We ran RPA@PBEsol on BiVH6 (#148) (remark: doubtful: it includes the strain energy of another functional's geometry) and found that its formation energy is 0.52 eV per atom.
When Al4RuCo4Ni (#123) is calculated with LDA (remark: doubtful: it includes the strain energy of another functional's geometry), the formation energy is -0.47 eV per atom.
We ran vdW-DF3-opt1 on NbWMoS6 (P3m1) and found that its formation energy is -1.10 eV per atom.
When Ta5Fe4Cu (#123) is calculated with PBEsol, the formation energy is -0.10 eV per atom.
We ran r2SCAN on SrZn5Te6 (#12) and found that its formation energy is -0.49 eV per atom.
When Y2ScFe9 (R-3m) is calculated with PBEsol, the formation energy is -0.08 eV per atom.
When Ge2Ga2S5 (P-3m1) is calculated with TM (remark: doubtful: it includes the strain energy of another functional's geometry), the formation energy is -0.45 eV per atom.
When NiAuPd3In (#187) is calculated with PBEsol, the formation energy is -0.16 eV per atom.
When InGa2BSb4 (#115) is calculated with MACE-MPA-0 (machine-learned potential), the formation energy is 0.08 eV per atom.
We ran PBEsol on Ca3ScAu4 (#123) and found that its formation energy is -0.76 eV per atom.
When ordered MoS0.5Se1.5 (#31) is calculated with LDA (remark: doubtful: it includes the strain energy of another functional's geometry), the formation energy is -0.80 eV per atom.
We ran optPBE-vdW on Fe2Pt3Co2 (C2/m) (remark: doubtful: it includes the strain energy of another functional's geometry) and found that its formation energy is -0.06 eV per atom.